Calculated properties

r2SCAN gives an interstitial H atom in tungsten [Pm$\bar{3}$n, no. 223] (additional low-lying site, H in 4-fold W coordination, offset by 1.79 Å from the nearest unrelaxed W position) a partial charge on hydrogen from Bader analysis of -0.50 e and a Bader atomic volume of hydrogen of 3.3 Å^3. HSE06-D3//r2SCAN+rVV10 predicts that Cl2 adsorbed on hydroxylated α-Al2O3(0001), with 15.3 bridging OH per nm² (coverage 0.73 per nm², intact) (remark: not checked against measurements) has an electronic adsorption energy ΔE$_{ads}$, exothermic negative of -0.53 eV. r2SCAN+rVV10 gives a gain peak (mostly the less bonded N-H stretch of hydrogen-bonded NH2 bonded to Si) in the infrared difference spectrum (after less before, reacting groups only, field normal to the surface, 20 cm-1 line width) of the step N-H* + Hf(NMe2)4 → N-Hf(NMe2)3* + HNMe2 on (0001) surface of β-Si$_3$N$_4$ bearing 6.0 NH$_2$ and 6.0 NH per square nanometer (A$_{cell}$ = 1.5 nm²) (remark: such values missed their lab check in r2SCAN+rVV10; the product may have lower forms) a band position (harmonic approximation) of 3575 cm^-1. a collision-limit estimate on CCSD(T)//PBE0-D3(BJ) with Lindemann falloff predicts that the gas-phase reaction Rh(acac)(cod) → Rh(acac) + cod (acac: acetylacetonate, cod: 1,5-cyclooctadiene) (remark: not checked against measurements; a ground state's spin is unsure) has a log₁₀ k$_{ub}$ (s⁻¹), upper bound at T = 300 °C and p(N$_2$) = 100 Pa of -15.4. r2SCAN ΔSCF gives an O atom (neighbours Ga at 1.83 Å (which has 4 O), Ga at 1.96 Å (6 O), In at 2.16 Å (6 O)) in amorphous In-Ga oxide (In:Ga = 2:1) (defect-free, quenched sample 2) (remark: not checked against measurements; a learned potential made the glass) an oxygen 1s core-level binding energy minus its mean value in the film without defects of 0.61 eV. r2SCAN+rVV10//rev-vdW-DF2 predicts that the reaction NiCp2(g) + 2 SiH3N(CH3)2(g) → NiSi2(s) + 2 CpH(g) + 2 HN(CH3)2(g) + H2(g) (remark: this method missed its lab check, putting depositions too far uphill) has an electronic energy of reaction of -1.45 eV, a Gibbs free energy change at 200 °C for gaseous reactants and products each at 1 bar of -2.39 eV, a Gibbs free energy change at 300 °C for gaseous reactants and products each at 1 bar of -2.62 eV and a Gibbs free energy change at 400 °C for gaseous reactants and products each at 1 bar of -2.84 eV. rev-vdW-DF2 predicts that bond cleavage in NHN* yielding N$_2$* + H* on ε-TaN(10$\bar{1}$1) terminated by N atoms has a TS N···H distance (bond cleavage) of 1.41 Å, an imaginary frequency of the transition state (magnitude, rigid slab) of 1631 cm^-1, a q$_{Bader}$(ads) at the TS of -1.37 e and a ZPE(TS) − ZPE(reactant state) of -0.14 eV. RPBE//rev-vdW-DF2 gives the Langmuir–Hinshelwood step cyclo[C(CHCH$_3$)CHCHCHCH](a) + O(a) → cyclo[C(CHCH$_2$)CHCHCHCH](a) + OH(a) over Mo(110) an activation energy relative to the separately adsorbed reactants of 1.20 eV. HSE06 (relaxed in HSE06) gives O-site N in amorphous In-Ga mixed oxide ([In]:[Ga] = 1:1) (in place of an O atom that had two Ga neighbors at 1.90 and 1.92 Å and one In neighbor at 2.24 Å) (remark: a learned potential made the glass; not checked against measurements, and a related check on crystals missed; one site in one model; may include the glass's own relaxation; includes a lasting rearrangement of the glass) an E$_c$ − ε(+/0) of 0.56 eV, an ε(+/-) − E$_v$ of 1.90 eV and an ε(+/0) − E$_v$ of 2.10 eV. r2SCAN+rVV10 predicts that the reaction RuCpEt(CO)2 → C9H9O2Ru* + H* (by C-H scission; RuCpEt(CO)2 = dicarbonyl(cyclopentadienyl)(ethyl)ruthenium) at a full inhibitor layer of acetylacetone (enol) (bound by Hacac → C5H7O2* + ½ H2; 2.5 per nm²) on clean (0001) surface of ruthenium (slab cell with a surface area of 1.57 nm²) (remark: the inhibitors move aside, over an unknown barrier) has a transition-state C–H distance (reacting atoms) of 1.51 Å, a transition-state H–Ru distance (reacting atoms) of 2.22 Å and a transition-state C–Ru distance (reacting atoms) of 2.33 Å. PBE0-D3(BJ)//ωB97X-D3(BJ) gives dissociative electron attachment to gas-phase AsBr$_2$ yielding Br⁻ and AsBr (remark: not checked against measurements) a thermodynamic energy threshold E$_{thr}$ at 0 K of -0.59 eV. PBEsol predicts that Cl on the Ru site at the Σ3 (111)[1$\bar{1}$0] symmetric tilt grain boundary of CsCl-type RuAl (GB solute coverage = 1.62 atoms nm⁻²) (remark: not checked against measurements) has an E$_{seg}$ (best site, relative to the matching site in bulk RuAl, negative if bound) of -1.05 eV.